Computed values

Calculations on the reaction CH3CH2CH2CH3* → CH3CH2CH2CH2* + H* on Ru(0001) with harmonic transition-state theory on RPBE//rev-vdW-DF2 (remark: the reactant is unbound in this method, so this means little) yield a log10 of the forward rate constant in s⁻¹ at 200 °C of 4.5, a log10 of the forward rate constant in s⁻¹ at 300 °C of 5.9 and a log10 of the forward rate constant in s⁻¹ at 400 °C of 6.9.
Calculations on Ti on Hf's site near the interface of amorphous HfO2 on amorphous SiO2 (0.4 Å into the amorphous HfO2 from interface 2, at a site bonded to 7 O) with r²SCAN (remark: one site in one model; a metastable level in HSE06; the glass itself may hold the carrier; not converged with the cell's size; the same calculation in HSE06 missed its lab check) yield a (-1/-2) charge transition level above the a-HfO2 VBM of 3.92 eV.
With HSE, we obtain for interstitial O near the a-Al2O3/a-InGaZn4O7 interface (0.6 Å into the amorphous InGaZn4O7 from interface 2, bonded to 1 In + 1 O + 1 Zn at charge 0, bonded to 1 Al + 2 In + 1 Zn at charge -2) (remark: one site in one model; not converged with the cell's size; this method missed its lab check) an effective correlation energy U (negative for negative-U behavior), charge state -1 of -0.42 eV.
Calculations on the solution-phase equilibrium C3H5NO2S²⁻ + [Cu(H2O)6]²⁺ ⇌ [Cu(C3H5NO2S)(H2O)3]⁰ + 3 H2O (solvent: water) (ligand, in any protonation state: L-cysteinate) with r²SCAN-D4/SMD//B3LYP-D4 with 12 explicit outer waters (remark: the same calculation in ωB97M-V/SMD missed its lab check; the method's mean absolute error on like measurements is 1.9 log units) yield a lg K for complex formation at 25 °C of 23.2.